{"formula": "amorphous indium zinc oxide with an atomic In:Zn ratio of 5:1", "case": "O atom (bonded to 4 In; 3.02 Å from the defect) at an O vacancy holding one H (charge +1; as H on metal; the missing O was bonded to 4 In; nearest metals In at 2.1 Å, In at 2.2 Å, In at 2.2 Å, In at 2.4 Å and In at 3.8 Å)", "xc": "r²SCAN", "remark": "such values missed their lab check; a learned potential made the glass; includes a lasting rearrangement of the glass", "oxygen-17 quadrupolar coupling C_Q [MHz]": 2.17, "EFG tensor asymmetry": 0.46}
{"formula": "amorphous gallium zinc oxide with an atomic Ga:Zn ratio of 5:1", "case": "O atom (bonded to 2 Ga and 2 Zn; 3.12 Å from the defect) at interstitial H (charge -1; as a hydroxyl; nearest metals Ga at 2.4 Å, Ga at 2.6 Å, Zn at 2.7 Å, Ga at 3.0 Å and Ga at 3.2 Å)", "xc": "HSE06 on r2SCAN geometries", "remark": "such values missed their lab check; a learned potential made the glass; metals trap two of the electrons; includes a lasting rearrangement of the glass", "oxygen-17 quadrupolar coupling C_Q [MHz]": -3.38}
{"formula": "InGaZnO4 quenched into the amorphous state at 3 K ps⁻¹", "case": "O atom (bonded to 1 In, 2 Ga and 1 Zn; 3.28 Å from the defect) at an O vacancy with one H 2.2 Å away (charge -1; as H on metal; the missing O was bonded to 2 Ga and 1 Zn; the metals nearest to the vacant site are Ga at 1.6 Å, Ga at 1.6 Å, Zn at 2.1 Å, Ga at 3.2 Å and Zn at 3.4 Å)", "xc": "LAK on r2SCAN geometries", "remark": "such values missed their lab check; a learned potential made the glass; metals trap two of the electrons, and in HSE06 such forms are almost never as stable as charge +1", "oxygen-17 quadrupolar coupling C_Q [MHz]": 3.35}
{"formula": "a-InGaZnO (In:Ga:Zn = 2:3:1)", "case": "O atom (bonded to 1 In and 2 Ga; to 2 In and 1 Ga without the defect; 3.68 Å from the defect) at interstitial H (charge +1; as a hydroxyl; nearest metals Ga at 2.4 Å, Ga at 2.5 Å, Ga at 2.9 Å, Ga at 2.9 Å and In at 3.4 Å)", "xc": "LAK on r2SCAN geometries", "remark": "such values missed their lab check; a learned potential made the glass", "oxygen-17 quadrupolar coupling C_Q [MHz]": -4.30}
{"formula": "a-InGaZnO (In:Ga:Zn = 10:1:1)", "case": "O atom (bonded to 3 In and 1 Zn; 3.37 Å from the defect) at an O vacancy holding one H (charge +1; as H on metal; the missing O was bonded to 1 In, 1 Ga and 1 Zn; nearest metals Ga at 1.8 Å, Zn at 2.0 Å, In at 2.2 Å, In at 3.3 Å and In at 3.7 Å)", "xc": "r²SCAN", "remark": "such values missed their lab check; a learned potential made the glass; the structure isn't a minimum in HSE06", "oxygen-17 quadrupolar coupling C_Q [MHz]": 2.24, "EFG tensor asymmetry": 0.31}
{"formula": "amorphous indium gallium oxide with an atomic In:Ga ratio of 1:2", "case": "O atom (bonded to 4 Ga at 1.83 to 2.10 Å), quenched structure 8, no defects", "xc": "r2SCAN with semicore states", "remark": "such values missed their lab check; a learned potential made the glass", "oxygen-17 quadrupolar coupling C_Q [MHz]": -2.84}
{"formula": "amorphous gallium zinc oxide with an atomic Ga:Zn ratio of 1:1", "case": "O atom (bonded to 2 Ga and 1 Zn; 4.00 Å from the defect) at interstitial H (charge +1; as a hydroxyl; nearest metals Ga at 2.4 Å, Zn at 2.7 Å, Ga at 2.8 Å, Zn at 2.8 Å and Ga at 3.4 Å)", "xc": "r²SCAN", "remark": "such values missed their lab check; a learned potential made the glass", "oxygen-17 quadrupolar coupling C_Q [MHz]": 5.53, "EFG tensor asymmetry": 0.37}
{"formula": "amorphous In-Ga oxide (In:Ga = 3:1)", "case": "O atom (bonded to 2 In and 1 Ga; to 3 In and 1 Ga without the defect; 1.77 Å from the defect) at an O vacancy (charge +2; the missing O was bonded to 2 In and 1 Ga; nearest metals Ga at 2.0 Å, In at 2.5 Å, In at 3.0 Å, In at 3.2 Å and Ga at 3.4 Å)", "xc": "HSE06 on r2SCAN geometries", "remark": "such values missed their lab check; a learned potential made the glass; includes a lasting rearrangement of the glass", "oxygen-17 quadrupolar coupling C_Q [MHz]": 4.66}